Formula & Symmetry & Method & Largest spin magnetic moment in an atom-centered sphere [Bohr magnetons] \\
\hline
K6Fe2O5 & Cm & r²SCAN+U & 3.23 \\